Calculated properties

SevenNet-l3i5 (machine-learned potential) gives C substituting for N (site 1 of 3) in YSc4N5 (R-3m, No. 166) (on 1 of 15 sublattice sites) a substitutional energy of 3.23 eV.

DFT (r2SCAN) gives Nb substituting for Ta in TaWSi4 (Cmmm, No. 65) (on 1 of 6 sublattice sites) (remark: doubtful: it includes the strain energy of another functional's geometry) a substitutional energy of -0.20 eV.

PET-MAD-S 1.6 (machine-learned potential) predicts that Ga substituting for Pb in PbSnSTe (R3m, No. 160) (on 1 of 7 sublattice sites) has a substitutional energy of 0.66 eV.

DFT (r2SCAN) predicts that Au substituting for Hg in MgHgIn4S8 (F-43m, No. 216) (on 1 of 4 sublattice sites) has a substitutional energy of 1.44 eV.